[GGA-PBEsol] Cu [Fm-3m, cubic], F adatom on the (111) surface, surface: unreconstructed (557), step type: A, terrace width: 12.4 Å, step length per F: 7.6 Å, site: hcp hollow at step, coordination: 2 Cu (terrace) + 1 Cu (step foot) (remark: not checked against measurements; on a coarse k-mesh; may be a saddle): energy above its best site at the step = 0.54 eV
[GGA-PBEsol] Ru [P63/mmc], adsorbed atomic N on the (0001) surface, unreconstructed, with the B step (close-packed, with a triangular microfacet), on the vicinal (01-19) surface with terraces 10.5 Å wide on average, between A and B steps in turn, one N per 8.1 Å of step, with N at the step, bonded to 1 Ru of the step's edge (remark: not checked against measurements; on a coarse k-mesh; may be a saddle): energy above its best site at the step = 1.39 eV